Computed values

formula & case & theory & vibrational zero-point energy [eV] & lowest harmonic vibrational frequency [cm^-1] & highest normal-mode frequency (harmonic) [cm^-1] \\
\hline
gaseous AlH2(CF3)⁻ & doublet, anion of: dihydrido(trifluoromethyl)aluminium & ωB97X-D3(BJ) & 0.683 & 123 & 1751 \\